Simulation summary

Compound & Method & Remark & Formation energy relative to CH$_{4}$(g) and H$_{2}$(g) [eV] \\
\hline
CCHCHCHC adsorbed on Pt(111) & RPBE//rev-vdW-DF2 & the same calculation in rev-vdW-DF2 missed its lab check & 6.59 \\